Compound; System; Theory; Remark; Proportion of Co 3d character in the extra electron's orbital in the optimised anion structure [%]; Proportion of C 2p character in the extra electron's orbital in the optimised anion structure [%]; √⟨r²⟩ of the excess-electron orbital at the anion's equilibrium structure [Å]
gaseous CoCp(chd); name: (1,3-cyclohexadiene)(cyclopentadienyl)cobalt; ωB97M-V//ωB97X-D3(BJ); spin-contaminated; 63; 34; 1.7